Calculated properties

Formula & System & Functional & Remark & Result \\
\hline
addition of one C3H2O4²⁻ to aqueous [Ru(C3H2O4)2(H2O)2]⁻, giving [Ru(C3H2O4)3]³⁻ with release of 2 H2O & ligand, in any protonation state: malonate & r2SCAN-D4/SMD//B3LYP-D4 with 12 explicit outer waters & the same calculation in ωB97M-V/SMD missed its lab check; the method's mean absolute error on like measurements is 2.9 log units & log10 of the binding constant at 25 °C 0.7 \\
aqueous equilibrium [Sn(H2O)5]²⁺ + I⁻ ⇌ [SnI(H2O)5]⁺ & - & ωB97M-V/C-PCM//B3LYP-D4 with no outer waters & the same calculation in ωB97M-V/SMD missed its lab check; a structure keeps a stray imaginary mode & log10 of the binding constant at 25 °C 6.8 \\
binding of C10H12N2O8⁴⁻ to [Au(H2O)4]³⁺ in water to give [Au(C10H13N2O8)(OH)]⁻ and 3 H2O & ligand, in any protonation state: ethylenediaminetetraacetate & ωB97M-V/SMD//B3LYP-D4 with no outer waters & this method missed its lab check; the method's mean absolute error on like measurements is 9.3 log units & log10 of the binding constant at 25 °C 82.0; standard Gibbs energy of reaction at 25 °C -468.0 kJ/mol \\
the aqueous equilibrium [Ba(H2O)9]²⁺ + C2H6O7P2²⁻ ⇌ [Ba(C2H6O7P2)(H2O)7] + 2 H2O & ligand, in any protonation state: 1-hydroxyethane-1,1-diphosphonate & PBE0-D3(BJ)/SMD//B3LYP-D4 with 12 explicit outer waters & the same calculation in ωB97M-V/SMD missed its lab check; the method's mean absolute error on like measurements is 3.3 log units & log10 of the binding constant at 25 °C 3.8 \\
reaction [Cd(H2O)7]²⁺ + Br⁻ ⇌ [CdBr(H2O)5]⁺ + 2 H2O in aqueous solution & - & PBE0-D3(BJ)/SMD//B3LYP-D4 with no outer waters & the same calculation in ωB97M-V/SMD missed its lab check; the method's mean absolute error on like measurements is 10.0 log units & log10 of the binding constant at 25 °C 12.0 \\
the aqueous equilibrium [Ga(H2O)6]³⁺ + C7H5N2⁻ ⇌ [Ga(C7H6N2)(OH)(H2O)4]²⁺ + H2O & ligand, in any protonation state: benzimidazole & ωB97M-V/SMD//B3LYP-D4 with 12 explicit outer waters & this method missed its lab check; the method's mean absolute error on like measurements is 2.5 log units & log10 of the binding constant at 25 °C 15.2; standard Gibbs energy of reaction at 25 °C -86.8 kJ/mol \\
the aqueous equilibrium [Sn(H2O)5]²⁺ + C2H8N2 ⇌ [Sn(C2H9N2)(OH)(H2O)3]²⁺ + H2O & ligand, in any protonation state: ethylenediamine & DLPNO-CCSD(T)/CBS//B3LYP-D4 plus ωB97M-V/SMD solvation with no outer waters & the same calculation in ωB97M-V/SMD missed its lab check; the method's mean absolute error on like measurements is 9.5 log units & log10 of the binding constant at 25 °C 12.6 \\
solution equilibrium [V(H2O)6]^3+ + C5H7O2^- <=> [V(C5H7O2)(H2O)4]^2+ + 2 H2O with water as the solvent & ligand, in any protonation state: acetylacetonate & ωB97M-V/C-PCM//B3LYP-D4 with no outer waters & the same calculation in ωB97M-V/SMD missed its lab check & log10 of the binding constant at 25 °C 35.8 \\
[Ir(H2O)6]³⁺ + C6H5N3 ⇌ [Ir(C6H5N3)(H2O)5]³⁺ + H2O in water & ligand, in any protonation state: benzotriazole & ωB97M-V/C-PCM//B3LYP-D4 with no outer waters & the same calculation in ωB97M-V/SMD missed its lab check & log10 of the binding constant at 25 °C 11.6 \\
the aqueous equilibrium [Ag(C2O4)(H2O)2]⁻ + C2O4²⁻ ⇌ [Ag(C2O4)2]³⁻ + 2 H2O & ligand, in any protonation state: oxalate & LC-ωPBE-D3(BJ)/SMD//B3LYP-D4 with no outer waters & the same calculation in ωB97M-V/SMD missed its lab check; the method's mean absolute error on like measurements is 10.4 log units & log10 of the binding constant at 25 °C 3.9 \\
the aqueous equilibrium [In(C3H4N2)2(H2O)4]³⁺ + C3H4N2 ⇌ [In(C3H4N2)3(H2O)3]³⁺ + H2O & ligand, in any protonation state: imidazole & ωB97M-V/SMD//B3LYP-D4 with 12 explicit outer waters & this method missed its lab check; the method's mean absolute error on like measurements is 2.5 log units & log10 of the binding constant at 25 °C 2.6; standard Gibbs energy of reaction at 25 °C -15.0 kJ/mol \\
the aqueous equilibrium [Mo(H2O)6]³⁺ + C6H5O7³⁻ ⇌ [Mo(C6H5O7)(H2O)3] + 3 H2O & ligand, in any protonation state: citrate & ωB97M-V/SMD//B3LYP-D4 with 12 explicit outer waters & this method missed its lab check; the method's mean absolute error on like measurements is 2.5 log units & log10 of the binding constant at 25 °C 17.5; standard Gibbs energy of reaction at 25 °C -99.7 kJ/mol \\
reaction [Pb(H2O)6]²⁺ + Br⁻ ⇌ [PbBr(H2O)4]⁺ + 2 H2O in aqueous solution & - & ωB97M-V/SMD//B3LYP-D4 with 12 explicit outer waters & this method missed its lab check; the method's mean absolute error on like measurements is 2.5 log units & log10 of the binding constant at 25 °C -0.5; standard Gibbs energy of reaction at 25 °C 2.7 kJ/mol \\
reaction of [Co(H2O)6]²⁺ with C7H3NO4²⁻ in water to give [Co(C7H3NO4)(H2O)3] and 3 H2O & ligand, in any protonation state: dipicolinate & r2SCAN-D4/SMD//B3LYP-D4 with 12 explicit outer waters & the same calculation in ωB97M-V/SMD missed its lab check; the method's mean absolute error on like measurements is 2.9 log units; a structure keeps a stray imaginary mode & log10 of the binding constant at 25 °C 11.8 \\
aqueous complex formation ([Cr(H2PO4)(H2O)5]^2+ + H2PO4^- = [Cr(H2PO4)2(H2O)4]^+ + H2O) & ligand, in any protonation state: phosphate & PBE0-D3(BJ)/SMD//B3LYP-D4 with 12 explicit outer waters & the same calculation in ωB97M-V/SMD missed its lab check; the method's mean absolute error on like measurements is 3.3 log units & log10 of the binding constant at 25 °C 2.5 \\